First-principles data

Crystal & Space group & System & Functional & Remark & Electron affinity (EA) [eV] \\
\hline
Y$_2$HfO$_5$ & Cmcm & (001) surface, 16.3 Å thick film & HSE06@PBE & - & 1.06 \\
CrOCl & - & sheet & r²SCAN & - & 4.83 \\
InAl$_2$P$_2$As & Imm2 & (100) surface, 8.0 Å thick film & PBE0@PBE & - & 3.54 \\
SrCuO$_2$ & Cmcm & (001) surface, 7.8 Å thick film & GGA-PBEsol & - & 3.38 \\
Cd$_4$HgS$_5$ & I$\bar{4}$m2 & (100) surface, 6.3 Å thick film & LAK & - & 4.25 \\
Al$_2$PAs & P3m1 & (11$\bar{2}$0) surface, 15.7 Å thick film & GGA-PBE & - & 3.82 \\
ZnPS$_3$ & C2/m & nanosheet, N = 2 layers & PBE+D3(BJ) & - & 3.82 \\
SnGeSe$_2$ & Pmc2$_1$ & nanosheet, N = 2 layers & HSE06@PBE & doubtful & 3.83 \\